Computed values

With r2SCAN with semicore states, we obtain for an O atom (bonded to 2 Ga and 1 Zn at 1.86 to 2.00 Å) in a-InGaZnO4 model prepared by cooling at 3 K/ps (no defects, quench #3) (remark: such values missed their lab check; a learned potential made the glass) an electric quadrupole coupling constant C_Q of the O-17 nucleus of 3.19 MHz.